DFT results

Crystal; Symmetry; Method; Volume [Å3/atom]
TiNH; F-43m; HSE06; 8.3